According to HSE, an N vacancy near the interface of SiO2 on the polar faces of GaN (1.3 Å into the GaN from interface 1, the Ga face, (0001), of GaN against SiO2) (remark: one site in one model; shallow levels aren't counted; the defect moves or rebonds away from this site; includes a wider rearrangement of the stack; its rebonding leaves an atom further out short of a bond) has an energetically favoured charge state with EF at the top of the GaN valence band of 3 e and a stable charge state for the Fermi level at the GaN conduction band minimum of -1 e.